DFT results

| formula | space group | system | functional | density of states within about 0.4 eV of the Fermi level [states/eV per atom] |
|---|---|---|---|---|
| TiTaAl2 | Amm2 | neutral Ta vacancy (site 3 of 3), 24-atom cell | DFT-LDA | 0.729 |